{"compound": "gas-phase dissociation C2F5CH=CH2 → CH2CHCF2 + CF3", "system": "parent molecule: 3,3,4,4,4-pentafluoro-1-butene", "method": "B2GP-PLYP-D3(BJ)//ωB97X-D3(BJ)", "remark": "not checked against measurements", "bond dissociation energy at 0 K [eV]": 3.50}
{"compound": "dissociation of CHF2Br into CHF2 and Br in the gas phase", "method": "ωB97M-V//ωB97X-D3(BJ)", "remark": "not checked against measurements", "bond dissociation energy at 0 K [eV]": 2.92}
{"compound": "gas-phase dissociation NHSiMe3 → SiMe3 + NH", "system": "parent molecule: trimethylsilylaminyl radical", "method": "ωB97M-V//ωB97X-D3(BJ)", "remark": "not checked against measurements", "bond dissociation energy at 0 K [eV]": 4.01}
{"compound": "gas-phase dissociation GeH2(NMe3) → GeH2 + NMe3", "method": "CCSD(T)//ωB97X-D3(BJ)", "remark": "not checked against measurements", "bond dissociation energy at 0 K [eV]": 1.24}
{"compound": "gas-phase dissociation MgMeCl → MgMe + Cl", "method": "PBE0-D3(BJ)//ωB97X-D3(BJ)", "remark": "not checked against measurements", "bond dissociation energy at 0 K [eV]": 4.76}
{"compound": "gas-phase dissociation AsCl2(OEt) → AsCl2 + OEt", "method": "CCSD(T)//ωB97X-D3(BJ)", "remark": "not checked against measurements; a structure keeps a stray imaginary mode", "bond dissociation energy at 0 K [eV]": 3.29}
{"compound": "the gas-phase dissociation InMe2(PH3) → InMe2 + PH3", "method": "B2GP-PLYP-D3(BJ)//ωB97X-D3(BJ)", "remark": "not checked against measurements", "bond dissociation energy at 0 K [eV]": 0.26}
{"compound": "gas-phase dissociation BMe(OiPr) → B(OiPr) + CH3", "method": "r²SCAN-D4//ωB97X-D3(BJ)", "remark": "not checked against measurements", "bond dissociation energy at 0 K [eV]": 2.55}
{"compound": "gas-phase dissociation AlCl2(OiPr) → AlCl(OiPr) + Cl", "method": "PBE0-D3(BJ)//ωB97X-D3(BJ)", "remark": "not checked against measurements", "bond dissociation energy at 0 K [eV]": 4.90}
{"compound": "gas-phase dissociation B(OMe)2 → B(OMe) + OCH3", "method": "r²SCAN-D4//ωB97X-D3(BJ)", "remark": "not checked against measurements", "bond dissociation energy at 0 K [eV]": 3.77}
{"compound": "gas-phase dissociation GaMeCl → GaCl + CH3", "method": "r²SCAN-D4//ωB97X-D3(BJ)", "remark": "not checked against measurements", "bond dissociation energy at 0 K [eV]": 0.87}
{"compound": "gas-phase dissociation BCl3(py) → BCl3 + pyridine", "system": "py: pyridine", "method": "r²SCAN-D4//ωB97X-D3(BJ)", "remark": "not checked against measurements", "bond dissociation energy at 0 K [eV]": 1.11}